Computed values

crystal & case & method & remark & quadrupole coupling C_Q of ¹⁷O [MHz] \\
\hline
low-density amorphous structure of InGaZnO4 at 4.75 grams per cubic centimetre & O atom (bonded to 1 In, 1 Ga and 1 Zn; 3.86 Å from the defect) at an O vacancy (charge +2; the missing O was bonded to 1 In and 2 Ga; nearest metals Ga at 1.9 Å, Ga at 2.0 Å, In at 2.4 Å, Ga at 3.3 Å and Ga at 3.5 Å) & LAK on r2SCAN geometries & such values missed their lab check; a learned potential made the glass & 3.74 \\